- Nb2MoN3 (P-6m2, #187): TM density of states within about 0.4 eV of the Fermi level 0.416 states/eV per atom
- Mg4Ag4Bi3Sb (I4mm, #107): WC density of states within about 0.4 eV of the Fermi level 0.219 states/eV per atom
- ScZrBi (I4/mmm, #139), neutral bismuth vacancy (V_Bi), cell size N_atoms = 30: BEEF-vdW density of states within about 0.4 eV of the Fermi level 1.093 states/eV per atom
- spinel Mg2VO4, palladium incorporated on the vanadium sublattice (Pd_V), 1-in-4 replacement: PBEsol+SOC (remark: doubtful) density of states within about 0.4 eV of the Fermi level 0.447 states/eV per atom, net spin moment of the cell 1.128 μB, largest spin moment on one atom 0.521 μB, largest orbital moment on one atom, in size 0.018 μB
- Zr3ZnIn2 (P4/mmm, #123): optPBE-vdW density of states within about 0.4 eV of the Fermi level 0.724 states/eV per atom
- Pt4SSe6Te (Cm), neutral Se vacancy (site 4 of 6), 24-atom cell: DFT (r2SCAN) density of states within about 0.4 eV of the Fermi level 0.271 states/eV per atom
- Sc2Rh4Pt2B (I4/mmm, #139), neutral antisite platinum on the rhodium sublattice (Pt_Rh), cell size N_atoms = 36: hybrid DFT (HSE06) density of states within about 0.4 eV of the Fermi level 0.513 states/eV per atom
- Hf5Al2N3 (R-3m, #166), neutral carbon interstitial (C_i), cell size N_atoms = 40: DFT (PBEsol) density of states within about 0.4 eV of the Fermi level 0.344 states/eV per atom
- 1T-tantalum(IV) sulfide: DFT (PBEsol) density of states within about 0.4 eV of the Fermi level 0.456 states/eV per atom
- Mo6Cr7 (R-3m): mBEEF density of states within about 0.4 eV of the Fermi level 1.044 states/eV per atom
- MnAu4Al2 (I4/mmm, #139), neutral manganese self-interstitial (Mn_i), cell size N_atoms = 28: HSE12s density of states within about 0.4 eV of the Fermi level 0.259 states/eV per atom, spin polarisation near the Fermi level -2.77 %, net spin moment of the cell 4.807 μB, largest spin moment on one atom 4.603 μB
- RuZn3 (I4/mmm, #139): GAM density of states within about 0.4 eV of the Fermi level 0.462 states/eV per atom
- Hf2GaN (R3m, #160): HSE03 density of states within about 0.4 eV of the Fermi level 0.293 states/eV per atom
- TiTa5W6 (C2/m), neutral W vacancy (next to 6 Ta and 2 Ti), 24-atom cell: DFT (r2SCAN) density of states within about 0.4 eV of the Fermi level 0.961 states/eV per atom
- ScPd14Zn (P4/mmm, #123), gold incorporated on the palladium sublattice (Au_Pd) (site 2 of 5), x_Au = 7.14%: DFT (r2SCAN) density of states within about 0.4 eV of the Fermi level 0.917 states/eV per atom
- Mg4RhNi (I422, #97): hybrid DFT (HSE06) density of states within about 0.4 eV of the Fermi level 0.325 states/eV per atom
- Co4GaSe8 (I-4m2, #119): hybrid DFT (HSE06) density of states within about 0.4 eV of the Fermi level 0.324 states/eV per atom
- IrBi2O6 (Pc), Sn substituting for Bi (site 2 of 2), 25% Sn: DFT (LDA) density of states within about 0.4 eV of the Fermi level 0.430 states/eV per atom
- YTi2Pd9 (P4/mmm, #123), copper incorporated on the palladium sublattice (Cu_Pd) (site 4 of 4), 1-in-18 replacement: DFT (r2SCAN) density of states within about 0.4 eV of the Fermi level 0.278 states/eV per atom
- Y3PtAl3Ge2 (P-62m), neutral Ge vacancy, 27-atom cell: optPBE-vdW density of states within about 0.4 eV of the Fermi level 0.409 states/eV per atom
- SrRh2Ga2 (Cmme, #67), silicon incorporated on the gallium sublattice (Si_Ga) (4-fold site), 1-in-12 replacement: HSE12 density of states within about 0.4 eV of the Fermi level 0.295 states/eV per atom
- Nb5W2 (I4/mmm, #139), neutral tungsten vacancy (V_W), cell size N_atoms = 35: hybrid DFT (HSE06) density of states within about 0.4 eV of the Fermi level 0.906 states/eV per atom
- ScZrRh2 (Fm-3m, #225), indium incorporated on the zirconium sublattice (In_Zr), 1-in-8 replacement: r2SCAN+D3(BJ)-ATM+SOC (remark: doubtful: the average over energy may be far from the value at the Fermi level itself, and can even change the other way) density of states within about 0.4 eV of the Fermi level 0.677 states/eV per atom
- Au7Ag3 (P-1, #2), neutral antisite silver on the gold sublattice (Ag_Au) (site 1 of 4), cell size N_atoms = 30: HISS density of states within about 0.4 eV of the Fermi level 0.205 states/eV per atom
- A15 trichromium silicide: HISS density of states within about 0.4 eV of the Fermi level 0.433 states/eV per atom
- TaPtCu4 (F-43m, #216), palladium incorporated on the copper sublattice (Pd_Cu), 1-in-16 replacement: hybrid DFT (HSE06) density of states within about 0.4 eV of the Fermi level 0.349 states/eV per atom
- Sc2PAs (P4/mmm, #123), neutral hydrogen interstitial (H_i), cell size N_atoms = 32: r2SCAN+SOC density of states within about 0.4 eV of the Fermi level 0.138 states/eV per atom
- Fe6Al2B (P-62m, #189), neutral antisite boron on the aluminum sublattice (B_Al), cell size N_atoms = 27: r2SCAN+rVV10 density of states within about 0.4 eV of the Fermi level 0.472 states/eV per atom, spin polarisation near the Fermi level -49.84 %, net spin moment of the cell 43.72 μB, largest spin moment on one atom 2.720 μB
- Mg15Sb (P-6m2, #187), neutral argon interstitial (Ar_i), cell size N_atoms = 48: DFT (PBEsol) density of states within about 0.4 eV of the Fermi level 0.403 states/eV per atom
- Ca2NbNi3As4 (C222, #21): OFR2 density of states within about 0.4 eV of the Fermi level 0.494 states/eV per atom
- Cu4Al3 (R-3, #148), neutral hydrogen interstitial (H_i), cell size N_atoms = 28: hybrid DFT (HSE06) density of states within about 0.4 eV of the Fermi level 0.160 states/eV per atom
- W4Mo5 (I4/mmm, #139): DFT (r2SCAN) density of states within about 0.4 eV of the Fermi level 0.522 states/eV per atom